Y2MnNi3Ga4 (space group P-4m2) / r²SCAN / heat of formation -0.56 eV per atom
CsKAu2Te2 (space group P-3m1) / r2SCAN+rVV10 / heat of formation -0.75 eV per atom